Computed values

Calculations on the aqueous cleavage of the Si-O bond of Si(CH3)3-OSiH3 (a cluster model of a low-k organosilicate) by water (helped by HF) (3 further explicit waters, etchant at 1 mol/L, direct path with no adduct) with r2SCAN-D4/SMD//B3LYP-D4 (remark: this method missed its lab check) yield a G(reactant complex) − G(separated reactants) at 25 °C of 23.2 kJ mol⁻¹, a Gibbs free energy of the transition state (Si–O formation, Si–O cleavage and 5 H transfers) relative to the separated reactants at 25 °C of 106.7 kJ mol⁻¹ and a ΔG(separated reactants → product complex) at 25 °C of 35.3 kJ mol⁻¹.
With r2SCAN on HSE06 geometries, we obtain for a complex of a gallium vacancy and an interstitial fluorine atom (V_Ga–F_i) in alpha-gallium mononitride (charge -1, spin 1/2, about C1 symmetry, nucleus: Ga with 4 N at 1.94 to 1.95 Å, 4.69 Å from the atom with the most spin) an e²qQ/h for ⁶⁹Ga of 2.53 MHz and an integrated spin magnetization in the atom's Voronoi volume of 0.003 electrons.
Calculations on gaseous BH2(vinyl) (name: vinylborane) with binary-encounter-Bethe (BEB) theory on Hartree-Fock orbitals with an ωB97M-V threshold (remark: not checked against measurements) yield a total electron-impact ionization cross section at 12 eV of 0.148 Å², a total electron-impact ionization cross section at 15 eV of 0.871 Å², a total electron-impact ionization cross section at 20 eV of 2.46 Å², a total electron-impact ionization cross section at 30 eV of 4.92 Å², a total electron-impact ionization cross section at 50 eV of 6.89 Å² and a total electron-impact ionization cross section at 70 eV of 7.27 Å².
Calculations on the etch step *AlF3 + HCl(g) → *AlF3-Cl + H (on 1 O) (HCl splitting its H-Cl bond) on fluorinated α-Al2O3(1-102), with 8.2 terminal F and 8.2 bridging F per nm² (1.22 nm² cell) with r2SCAN+rVV10 (remark: not checked against measurements; the surface is metastable, as it has a lower form) yield an adsorption energy E_ads before reaction (negative = exothermic) of -0.30 eV.